Within RPBE, nickel monoaluminide (NiAl) (#221) (sheared along [1-10] on (110), cell otherwise free to relax) is found to have a true shear stress τ at γ = 21% of 5.44 GPa, a true shear stress τ at γ = 24.5% of 6.35 GPa, a true shear stress τ at γ = 28% of 7.24 GPa, a true shear stress τ at γ = 31.5% of 8.35 GPa, a true shear stress τ at γ = 35% of 9.79 GPa and a true shear stress τ at γ = 38.5% of 11.5 GPa.
Within PBEsol, nickel germanide (NiGe) (#62) (MnP prototype, b < a < c setting, pure shear stress on (010) along [001], other strains free to relax) is found to have a true shear stress τ at γ = 14% of 4.10 GPa.